Simulation summary

According to r2SCAN+rVV10, against HSE06's band edges, interstitial H in ZnBe3Te4 (P3m1) has a donor CTL below the CB minimum of 2.12 eV, an acceptor level position above E$_v$ of 0.26 eV, a min(E$_T$ − E$_V$, E$_C$ − E$_T$) for the deepest defect level of 0.26 eV and an E$_f$(H_i⁺, E$_F$ = E$_{VBM}$) of 1.85 eV.

According to r2SCAN+rVV10, against HSE06's band edges, a hydrogen interstitial (H$_\text{i}$) in AlSiTe$_3$ (#148) (remark: relaxed again to a volume 8% larger than its try's) has a donor CTL below the CB minimum of 0.98 eV, an acceptor level position above E$_v$ of 0.82 eV, a min(E$_T$ − E$_V$, E$_C$ − E$_T$) for the deepest defect level of 0.82 eV and an E$_f$(H_i⁺, E$_F$ = E$_{VBM}$) of 0.84 eV.

According to r2SCAN+rVV10, against HSE06's band edges, a chlorine interstitial (Cl$_\text{i}$) in orthorhombic perovskite AlScO$_3$ has a donor CTL below the CB minimum of 3.63 eV, an acceptor level position above E$_v$ of 3.34 eV and a min(E$_T$ − E$_V$, E$_C$ − E$_T$) for the deepest defect level of 3.24 eV.

At the r2SCAN, against HSE06's band edges level, substitutional chlorine on the oxygen site (ClO) in Hf$_2$AlYO$_7$ (#63) shows a donor CTL below the CB minimum of 0.71 eV and a min(E$_T$ − E$_V$, E$_C$ − E$_T$) for the deepest defect level of 0.71 eV.

According to r2SCAN, against HSE06's band edges, a hydrogen interstitial (H$_\text{i}$) in Zn$_3$Mg$_3$Te$_4$Se$_2$ (#115) has a donor CTL below the CB minimum of 1.63 eV, an acceptor level position above E$_v$ of 0.69 eV, a min(E$_T$ − E$_V$, E$_C$ − E$_T$) for the deepest defect level of 0.69 eV and an E$_f$(H_i⁺, E$_F$ = E$_{VBM}$) of 1.28 eV.

At the a hydrogen-like model (on r2SCAN's band mass) level, a copper interstitial (Cu$_\text{i}$) in WMg$_3$N$_4$ (#217) (remark: a hydrogen-like estimate) shows a donor CTL below the CB minimum of 0.01 eV.

At the r2SCAN, against HSE06's band edges level, a silver interstitial (Ag$_\text{i}$) in CaB$_2$O$_4$ (#173) shows a donor CTL below the CB minimum of 2.03 eV, an acceptor level position above E$_v$ of 5.93 eV and a min(E$_T$ − E$_V$, E$_C$ − E$_T$) for the deepest defect level of 2.03 eV.

According to r2SCAN, against HSE06's band edges, Ni on Cu's site in K3CuTe2 (R-3c) has a donor CTL below the CB minimum of 2.28 eV, a dopant acceptor level above the VBM of 2.47 eV and a min(E$_T$ − E$_V$, E$_C$ − E$_T$) for the deepest defect level of 0.57 eV.

According to r2SCAN, against HSE06's band edges, a hydrogen interstitial (H$_\text{i}$) in BePo (#186) has a donor CTL below the CB minimum of 2.10 eV, an acceptor level position above E$_v$ of 0.28 eV, a min(E$_T$ − E$_V$, E$_C$ − E$_T$) for the deepest defect level of 0.28 eV and an E$_f$(H_i⁺, E$_F$ = E$_{VBM}$) of 1.75 eV.

According to r2SCAN, against HSE06's band edges, the H_i defect in Al2CuAgTe4 (I-4, tetragonal) has a donor CTL below the CB minimum of 1.30 eV, an acceptor level position above E$_v$ of 0.76 eV, a min(E$_T$ − E$_V$, E$_C$ − E$_T$) for the deepest defect level of 0.76 eV and an E$_f$(H_i⁺, E$_F$ = E$_{VBM}$) of 1.13 eV.

At the r2SCAN+rVV10, against HSE06's band edges level, substitutional cesium on the barium site (CsBa) in MgBa$_2$H$_6$ (#164) shows a donor CTL below the CB minimum of 2.20 eV, an acceptor level position above E$_v$ of 1.69 eV and a min(E$_T$ − E$_V$, E$_C$ − E$_T$) for the deepest defect level of 1.69 eV.

At the r2SCAN, against HSE06's band edges level, substitutional calcium on the lanthanum site (CaLa) in YLa$_3$Se$_6$ (#148) shows a donor CTL below the CB minimum of 2.79 eV, a dopant acceptor level above the VBM of 0.44 eV and a min(E$_T$ − E$_V$, E$_C$ − E$_T$) for the deepest defect level of 0.44 eV.

At the r2SCAN, against HSE06's band edges level, a hydrogen interstitial (H$_\text{i}$) in α-LaB$_3$O$_6$ shows a donor CTL below the CB minimum of 3.72 eV, an acceptor level position above E$_v$ of 3.67 eV, a min(E$_T$ − E$_V$, E$_C$ − E$_T$) for the deepest defect level of 3.67 eV and a formation energy of H_i⁺ at the VBM relative to H$_2$ gas of -1.89 eV.

According to r2SCAN+rVV10, against HSE06's band edges, substitutional phosphorus on the sulfur site (PS) in (C$_2$H$_6$)(S$_{12}$) (#166) has a donor CTL below the CB minimum of 2.53 eV, an acceptor level position above E$_v$ of 2.19 eV, a min(E$_T$ − E$_V$, E$_C$ − E$_T$) for the deepest defect level of 1.07 eV, an acceptor-related emission peak energy of 2.00 eV and a classical barrier for nonradiative carrier capture of 5.27 eV.

According to r2SCAN, against HSE06's band edges, a hydrogen interstitial (H$_\text{i}$) in SnMg$_2$Se$_3$ (#15) has a donor CTL below the CB minimum of 0.98 eV, an acceptor level position above E$_v$ of 0.18 eV, a min(E$_T$ − E$_V$, E$_C$ − E$_T$) for the deepest defect level of 0.18 eV and an E$_f$(H_i⁺, E$_F$ = E$_{VBM}$) of 1.92 eV.

At the r2SCAN, against HSE06's band edges level, a missing oxygen atom (VO) in double perovskite La$_2$LiSbO$_6$ shows a donor CTL below the CB minimum of 3.28 eV and a min(E$_T$ − E$_V$, E$_C$ − E$_T$) for the deepest defect level of 2.72 eV.

At the r2SCAN+rVV10, against HSE06's band edges level, substitutional carbon on the nitrogen site (CN) in w-BN (#186) shows a donor CTL below the CB minimum of 6.47 eV, an acceptor level position above E$_v$ of 1.18 eV and an energy depth of the deepest C-related level of 1.18 eV.

At the r2SCAN+rVV10, against HSE06's band edges level, a hydrogen interstitial (H$_\text{i}$) in AuSr$_2$As (#225) shows a donor CTL below the CB minimum of 0.25 eV, an acceptor level position above E$_v$ of 0.57 eV, a min(E$_T$ − E$_V$, E$_C$ − E$_T$) for the deepest defect level of 0.25 eV and an E$_f$(H_i⁺, E$_F$ = E$_{VBM}$) of 1.03 eV.

At the r2SCAN, against HSE06's band edges level, a hydrogen interstitial (H$_\text{i}$) in SrNaBO$_3$ (#14) shows a donor CTL below the CB minimum of 2.45 eV, an acceptor level position above E$_v$ of 3.23 eV, a min(E$_T$ − E$_V$, E$_C$ − E$_T$) for the deepest defect level of 2.45 eV and a formation energy of H_i⁺ at the VBM relative to H$_2$ gas of -1.39 eV.

According to r2SCAN, against HSE06's band edges, interstitial H in NiHf2S4 (C2/m) has a donor CTL below the CB minimum of 0.15 eV, an acceptor level position above E$_v$ of 0.77 eV, a min(E$_T$ − E$_V$, E$_C$ − E$_T$) for the deepest defect level of 0.15 eV and an E$_f$(H_i⁺, E$_F$ = E$_{VBM}$) of 1.20 eV.

According to r2SCAN+rVV10, against HSE06's band edges, interstitial H in Na2LiSb (F-43m) has a donor CTL below the CB minimum of 0.63 eV, a min(E$_T$ − E$_V$, E$_C$ − E$_T$) for the deepest defect level of 0.63 eV and an E$_f$(H_i⁺, E$_F$ = E$_{VBM}$) of 0.97 eV.

At the r2SCAN, against HSE06's band edges level, a hydrogen interstitial (H$_\text{i}$) in tetragonal TiMg$_2$O$_4$ shows a donor CTL below the CB minimum of 1.28 eV, a min(E$_T$ − E$_V$, E$_C$ − E$_T$) for the deepest defect level of 1.28 eV and a formation energy of H_i⁺ at the VBM relative to H$_2$ gas of -1.98 eV.

According to r2SCAN, against HSE06's band edges, a hydrogen interstitial (H$_\text{i}$) in Cu$_2$Li$_2$SiTe$_3$Se (#62) has a donor CTL below the CB minimum of 1.01 eV, an acceptor level position above E$_v$ of 0.53 eV, a min(E$_T$ − E$_V$, E$_C$ − E$_T$) for the deepest defect level of 0.53 eV and an E$_f$(H_i⁺, E$_F$ = E$_{VBM}$) of 1.15 eV.

According to r2SCAN, against HSE06's band edges, substitutional nitrogen on the oxygen site (NO) in Mo$_2$PtO$_8$ (#15) has a donor CTL below the CB minimum of 1.59 eV, an acceptor level position above E$_v$ of 1.84 eV, a min(E$_T$ − E$_V$, E$_C$ − E$_T$) for the deepest defect level of 0.84 eV, an acceptor-related emission peak energy of 1.27 eV and a classical barrier for nonradiative carrier capture of 0.71 eV.

According to r2SCAN+rVV10, against HSE06's band edges, a hydrogen interstitial (H$_\text{i}$) in Ge$_3$Ir$_2$Te$_3$ (#148) has a donor CTL below the CB minimum of 0.95 eV, an acceptor level position above E$_v$ of 0.34 eV, a min(E$_T$ − E$_V$, E$_C$ − E$_T$) for the deepest defect level of 0.34 eV and an E$_f$(H_i⁺, E$_F$ = E$_{VBM}$) of 1.03 eV.

At the r2SCAN, against HSE06's band edges level, substitutional silver on the strontium site (AgSr) in Sr$_5$BaO$_6$ (#12) shows a donor CTL below the CB minimum of 3.61 eV, a min(E$_T$ − E$_V$, E$_C$ − E$_T$) for the deepest defect level of 1.42 eV and an E$_A$ − E$_V$ for Ag of 1.42 eV.

At the r2SCAN, against HSE06's band edges level, a hydrogen interstitial (H$_\text{i}$) in AlBe$_5$HgCuTe$_8$ (#111) shows a donor CTL below the CB minimum of 1.43 eV, an acceptor level position above E$_v$ of 0.61 eV, a min(E$_T$ − E$_V$, E$_C$ − E$_T$) for the deepest defect level of 0.61 eV and an E$_f$(H_i⁺, E$_F$ = E$_{VBM}$) of 1.30 eV.

At the r2SCAN, against HSE06's band edges level, O vacancy in Na2W2O7 (Cmce) shows a donor CTL below the CB minimum of 1.19 eV and a min(E$_T$ − E$_V$, E$_C$ − E$_T$) for the deepest defect level of 1.91 eV.

According to a hydrogen-like model (on r2SCAN+rVV10's band mass), a lithium interstitial (Li$_\text{i}$) in In$_2$Se$_3$ (#160) (remark: a hydrogen-like estimate) has a donor CTL below the CB minimum of 0.01 eV and a min(E$_T$ − E$_V$, E$_C$ − E$_T$) for the deepest defect level of 0.01 eV.

At the r2SCAN, against HSE06's band edges level, P on S's site in K3Y3AgMg4GaSe3S9 (P1) shows a donor CTL below the CB minimum of 2.61 eV, an acceptor level position above E$_v$ of 0.83 eV and a min(E$_T$ − E$_V$, E$_C$ − E$_T$) for the deepest defect level of 0.83 eV.

At the r2SCAN, against HSE06's band edges level, interstitial H in MgBe2Zn2Po5 (C2) shows a donor CTL below the CB minimum of 0.84 eV, an acceptor level position above E$_v$ of 0.55 eV, a min(E$_T$ − E$_V$, E$_C$ − E$_T$) for the deepest defect level of 0.55 eV and a formation energy of H_i⁺ at the VBM relative to H$_2$ gas of 1.23 eV.

At the r2SCAN, against HSE06's band edges level, substitutional lithium on the zinc site (LiZn) in Zn$_3$Cs$_2$S$_4$ (#72) shows a donor CTL below the CB minimum of 3.22 eV, an acceptor level position above E$_v$ of 0.83 eV and a min(E$_T$ − E$_V$, E$_C$ − E$_T$) for the deepest defect level of 0.83 eV.